DFT results

PBEsol run on monoclinic Y2ZnSn (100) [P2_1/m], film thickness 11.2 Å finished: work function = 3.84 eV
LDA run on Sc2HfCu, thin (110)-oriented layer, ≈9-Å-thick layer with the outermost Cu substituted by Au, indices in the ordered crystal's lattice basis finished: work function = 3.12 eV
LDA run on hexagonal Hf3Ir2RhAl3 (10-10) [P-62m], film thickness 12.4 Å finished: work function = 4.02 eV
v2-sregTM run on orthorhombic Co3Cu2Al8 (110) [Cmmm], film thickness 19.6 Å finished: work function = 4.30 eV